Computed values

InGaZnO4 in the amorphous state, O vacancy (charge +1; the missing O was bonded to 1 In, 1 Ga and 2 Zn; nearest metals Ga at 1.9 Å, Zn at 2.0 Å, In at 2.5 Å, Zn at 2.6 Å and Zn at 3.3 Å) / HSE06 on r2SCAN geometries (remark: not checked against measurements; a learned potential made the glass; it may ionize in a larger cell; this form is never the stable one in HSE06) / standard deviation σ of the entire In, Ga and H hyperfine pattern in ESR 57.4 mT / second-moment width √M2 of the full In, Ga and H ESR hyperfine envelope omitting the nucleus with the largest share of M2 33.6 mT / unpaired-spin participation ratio relative to the cell size (about 170 atoms) 0.056